Computed values

N12 run on CaAc₂O₄ (I4/mmm, #139) finished: formation energy = -2.94 eV per atom
r²SCAN+SOC run on Cu3Sn (P63/mmc) finished: formation energy = 0.03 eV per atom [experiment: Cu3Sn (ε): formation enthalpy -31 kJ/mol (298 K)]